Calculations on monoclinic YCu2O4(11-1) in C2/c, No. 15 with r²SCAN (remark: may be polar) yield a surface energy of 1.6 J/m2.
Calculations on orthorhombic V12Ga3Ge(114) in Pmmm, No. 47 with r²SCAN yield a surface energy of 2.2 J/m2.
Calculations on orthorhombic Rh5Ga6(100) in Immm, No. 71 with r²SCAN yield a surface energy of 1.3 J/m2.
With r2SCAN+rVV10, we obtain for the (101) surface of SrInBi in Pnma a surface energy of 0.6 J/m2.
Calculations on the (031) surface of SmTiCo11 in Imm2 with r²SCAN yield a surface energy of 2.3 J/m2.
Calculations on the (301) surface of LiCuIn4 in I422 with r²SCAN yield a surface energy of 0.5 J/m2.
With r²SCAN, we obtain for monoclinic Ca8Ta11AsO38(001) in P2, No. 3 a surface energy of 1.1 J/m2.
With r²SCAN, we obtain for tetragonal W5Si3(110) in I4/mcm, No. 140 a surface energy of 2.4 J/m2.